Computed values

When Ge1 O6 Te1 Tl2 (space group R3, rhombohedral) is calculated with r2SCAN+rVV10, the net magnetic moment μ is 0.0 μB/atom.
We ran DFT-r2SCAN on Ru5CuAl6 (space group Immm) and found that its net magnetic moment μ is 0.0 μB/atom.
We ran r2SCAN+rVV10 on B1 Hf2 N1 (space group Cmcm, orthorhombic) and found that its net magnetic moment μ is 0.0 μB/atom.
We ran DFT-r2SCAN on Co7 Ir1 (space group Fm3̄m, cubic) and found that its net magnetic moment μ is 1.8 μB/atom.